DFT results

Formula & Symmetry & Case & experiment & Method & Remark & Theoretical band gap [eV] \\
\hline
CaHgCl₂ & R-3m, no. 166 & +1.12% shear deformation between [0001] and [11-20] & - & LC-ωPBE & - & 7.6 \\
VCu & Cmmm, no. 65 & - & - & AM05 & - & 0.0 \\
W₂TiMoSe₈ & Pmm2, no. 25 & - & - & DFT-r2SCAN & - & 0.0 \\
ordered Zn₀.₇₅Mg₀.₂₅ & P6₃/mmc, no. 194 & with the lattice vectors of Zn₃Al & - & DFT-HSE06 & - & 0.0 \\
ScRhCu₂ & P4/mmm, no. 123 & - & - & DFT-PBEsol & - & 0.0 \\
Cd₅HgSe₄Te₂ & P3m1, no. 156 & uniaxially strained by +1.5% along [11-20] & - & DFT-HSE06 & - & 0.5 \\
TiRhP & F-43m, no. 216 & - & - & MS2 & - & 1.1 \\
Pt₂Te₂Cl₃F & P1, no. 1 & - & - & r²SCAN+rVV10 & - & 1.2 \\
KSc₂FeO₆ & R-3, no. 148 & - & - & DFT-HSE06 & - & 2.6 \\
ordered Al₀.₅In₀.₅N & P-4m2, no. 115 & - & Al0.5In0.5N (alloy, wurtzite, P63mc): optical gap 2.56 eV (film, sputtered on sapphire, degenerate n-type 10^20-10^21 cm-3, Burstein-Moss shifted) & DFT-HSE06 & - & 2.3 \\
Zr₇Au & P4/mmm, no. 123 & - & - & AM05 & - & 0.0 \\
SrV₂O₆ & C2/m, no. 12 & - & - & PBEsol+DMFT & - & 3.6 \\
AlScIn2N4 & C2/m & - & - & DFT-HSE06 & - & 2.7 \\
rhombohedral Al₄C₃ & R-3m, no. 166 & +2.25% shear deformation between [1-100] and [0001] & unstrained Al4C3 (R-3m): band gap 2.0 eV (approximate value) & DFT-HSE06 & - & 2.1 \\
Cs₂MoF₅ & P4/mmm, no. 123 & - & - & r²SCANh & not the ground state & 3.0 \\
ordered GaP₀.₂As₀.₈ & Imm2, no. 44 & - & GaP0.2As0.8 (alloy, F-43m): band gap 1.65 eV (300 K, direct, electroreflectance) & DFT-r2SCAN & - & 1.2 \\